CuIn2Al3O8 (Cm); LDA; a: 16.76 Å; lattice parameter b: 3.218 Å; c-axis lattice parameter: 5.611 Å; mass density: 5.540 g/cc; mean nearest-neighbor separation: 1.873 Å; β angle of the conventional unit cell: 95.83 degrees